With DFT (PBEsol), we obtain for Heusler ScNi2Sn (Fm-3m) a bulk modulus of 144 GPa.

Calculations on orthorhombic Ge3 O8 Pb1 (Immm) with DFT (PBEsol) yield a bulk modulus of 192 GPa.